DFT-PBE run on Mn6Pt5Cu [Pmmm], -2.4% equibiaxial strain in (010) finished: D(E) averaged from about 0.4 eV below to about 0.4 eV above E_F = 0.643 states/eV per atom, spin polarization ratio near the Fermi energy = -16.60 %, largest atomic spin magnetic moment = 3.772 Bohr magnetons, ΔE vs. the undeformed cell = 6.424 meV atom⁻¹
MS2 run on CuCr2S4 [Fd-3m], starting from the Fd-3m phase finished: D(E) averaged from about 0.4 eV below to about 0.4 eV above E_F = 0.367 states/eV per atom, spin polarization ratio near the Fermi energy = 62.42 %, largest atomic spin magnetic moment = 2.819 Bohr magnetons, energy relative to the I41/amd phase = 0.000 meV atom⁻¹
DFT-PBEsol run on Sb2GaAlN4 [P3m1] finished: D(E) averaged from about 0.4 eV below to about 0.4 eV above E_F = 0.228 states/eV per atom
DFT-PBEsol run on SbBP2 [P3m1], at p = 1.5 GPa finished: D(E) averaged from about 0.4 eV below to about 0.4 eV above E_F = 0.283 states/eV per atom